Computed values

* CuNbO₃Cl [P1̄, no. 2]: r2SCAN+U total magnetic moment per atom 0.00 μB/atom